Zn4MnSe4Te (space group I-4), on the lattice of Cd4MnSe4Te
functional: DFT-PBEsol
G_VRH: 20.99 GPa
polycrystalline Young's modulus (Hill): 48.90 GPa
C11: 49.12 GPa
C12: 10.34 GPa
C13: 13.52 GPa
C33: 45.72 GPa